Simulation summary

formula  space group  system  theory  remark  result
C1 F2 N2 Sr2  #164  -  HSE  -  calculated minimum vertical band gap 4.974 eV
As1 Cu1 Ga2 S2  #119  point defect Zn<sub>Ga</sub>, 1 of 10 replaced  GGA-PBEsol  -  spectral reflectance at 589 nm 27.81 %; n(589 nm) 3.153; extinction coefficient k at 589 nm 0.473; n(193 nm) 1.736; extinction coefficient k at 193 nm 2.532
lanthanum nitride (LaN<sub>2</sub>)  #15  (010) slab, film 4.1 angstroms in thickness  r²SCAN+SOC  -  D(E) averaged from about 0.2 eV below to about 0.2 eV above E<sub>F</sub> 0.834 states/eV per atom
intermetallic MgSn<sub>2</sub>  #155  -  BEEF-vdW  doubtful  D(E) averaged from about 0.4 eV below to about 0.4 eV above E<sub>F</sub> 0.443 states/eV per atom
beryllium cadmium zinc sulfide (Be<sub>3</sub>CdZn<sub>3</sub>S<sub>7</sub>)  #160  point defect Zn<sub>Be</sub>[0] (site 1 of 3), 42-atom simulation cell, with respect to the elemental phases  r²SCAN+D4  doubtful: it includes the strain energy of another functional's geometry  E<sub>f</sub> 0.2 eV
Ag1 La1 O1 Se1  #129  -  r²SCAN+D4  -  average volume per atom 20 A^3/atom
LaYP2  R-3m  -  MACE-MPA-0 (machine-learned potential)  -  G<sub>H</sub> 52.49 GPa; aggregate Young's modulus Y (VRH) 128.3 GPa; C<sub>11</sub> 140.6 GPa; C<sub>12</sub> 38.13 GPa; C<sub>13</sub> 48.14 GPa; C<sub>33</sub> 142.6 GPa
intermetallic AgCu<sub>6</sub>  #148  -  v2-sregTM  -  D(E) averaged from about 0.4 eV below to about 0.4 eV above E<sub>F</sub> 0.298 states/eV per atom
calcium nickel ruthenium oxide (CaNi<sub>2</sub>RuO<sub>6</sub>)  #146  point defect He<sub>i</sub>[0], 40 atoms per supercell  TM  doubtful  maximum local spin moment 1.743 μ_B
zeta′-Au<sub>5</sub>Sn  -  -  r²SCAN  -  D(E) averaged from about 0.4 eV below to about 0.4 eV above E<sub>F</sub> 0.259 states/eV per atom
intermetallic TiCu<sub>5</sub>Au<sub>4</sub>  #12  -  GGA-PBEsol  -  average volume per atom 14 A^3/atom
intermetallic Ba<sub>3</sub>Sr<sub>2</sub>Pt  #71  -  HSE  doubtful: it includes the strain energy of another functional's geometry  heat of formation -0.4 eV atom⁻¹